Ru(0001) with a quarter monolayer of atomic oxygen adsorbed at hcp hollows in a (2×2) arrangement, surface Ru atom (bonded to O and 9 Ru, and to Pt of the adsorbate; 1.1 Å below the adsorbate-free surface's top heavy atom; one of 3 alike) beside intact adsorbed Pt(MeCp)Me3, 0.99 nm⁻² coverage by r2SCAN ΔSCF on r2SCAN+rVV10 geometries (remark: its lab check passed, but had no case like this; partly dissociated, with a bond stretched by over 18%) -> EB(Ru 3d5/2) (EF = 0, calibrated to one experimental line) 280.09 eV, Ru 3d5/2 chemical shift referenced to the substrate's own Ru 3d5/2 line 0.10 eV, Ru 3d5/2 initial-state shift vs. the substrate line 0.15 eV, ΔBE_final(Ru 3d5/2) vs. substrate peak -0.05 eV
α-Al2O3 (0001) (hydroxylated, bridging OH: 15.3 nm⁻²), Ru atom (in a molecule with no bond to the surface; bonded to 10 C) of intact adsorbed (2,4-dimethylpentadienyl)(ethylcyclopentadienyl)ruthenium, 0.73 nm⁻² coverage by HSE06 ΔSCF on r2SCAN+rVV10 geometries (remark: its lab check passed, but had no case like this; its calibration, in a metal, may not carry over; less sure for a transition metal in a compound) -> BE(Ru 3d5/2) relative to E_vac of the surface prior to adsorption (single-line experimental calibration) 284.79 eV